First-principles data

## Sn2SiGe2 [C2/m], (110) slab, 9.7 Å film
TM results
remark: doubtful
density of states within about 0.2 eV of the Fermi level: 0.473 states/eV per atom

## Ge7SSe2Te4 [Cm], neutral germanium vacancy (V_Ge) (site 4 of 7), 42-atom cell, from the pure elements
r2SCAN+SOC results
remark: doubtful: it includes the strain energy of another functional's geometry
formation energy: 0.1 eV

## TaMo2WSe8 [Pmm2]
rev-vdW-DF2 results
density of states within about 0.4 eV of the Fermi level: 0.347 states/eV per atom
energy of mixing from TaW3Se8 and TaMo3Se8 in the Pmm2 structure: -1.072 meV/atom

## Hf3Ir2CuAl3 [P-62m], (10-10) slab, 6.2 Å film
LDA results
remark: doubtful
density of states within about 0.2 eV of the Fermi level: 0.708 states/eV per atom

## Ga6AlAsSb6 [Imm2], neutral aluminum-on-antimony antisite defect (Al_Sb) (site 3 of 3), 28-atom cell, from the pure elements
LDA results
remark: doubtful: it includes the strain energy of another functional's geometry
formation energy: 1.8 eV

## SnPbTi2O6 [I4mm]
HSE06 results
median energy of the optical transitions: 7.829 eV
energy of mixing from PbTiO3 and SnTiO3 in the P4mm structure: -3.828 meV/atom

## HfTi3Ge2Si6 [C2], Al substituting for Ge (10-fold site), 1 in 6
r2SCAN+SOC results
remark: doubtful: it includes the strain energy of another functional's geometry
substitution energy: 0.0 eV

## Y4CuZn2Ga [R-3m], Hg substituting for Zn, 1 in 8
optPBE-vdW results
density of states within about 0.4 eV of the Fermi level: 0.866 states/eV per atom

## Mg3Au2In [P4/mmm], (110) slab, 9.4 Å film
GGA-PBEsol results
density of states within about 0.2 eV of the Fermi level: 0.374 states/eV per atom

## Zn5SSe2Te2 [Cm]
HSE06 results
theoretical widest gap near the Fermi level: 2.022 eV
theoretical gap between filled and empty levels: 2.022 eV

## Sc6As5Se [C2/m]
AM05 results
density of states within about 0.4 eV of the Fermi level: 0.208 states/eV per atom

## Ga4Al4As7Sb [Cm], neutral aluminum vacancy (V_Al) (site 4 of 4), 32-atom cell, from the pure elements
GAM results
remark: doubtful
formation energy: 2.0 eV

## TaWMo2C4 [P3m1], P substituting for C (next to 3 Ta and 3 W), 1 in 16
PET-OMat-S (machine-learned potential) results
substitution energy: 0.9 eV

## Ru2Ir2CuAl3 [R-3m]
HSE06 results
density of states within about 0.2 eV of the Fermi level: 0.443 states/eV per atom

## chalcopyrite ZnSnP2, magnesium atom occupying a tin lattice site (Mg_Sn), 1 in 10
HSE06 results
remark: doubtful
net spin moment of the cell: 0.249 μB
largest spin moment on one atom: 0.011 μB

## CaAgF4 [I4_1/a]
SevenNet-0+D3(BJ) (machine-learned potential) results
formation energy: -2.5 eV per atom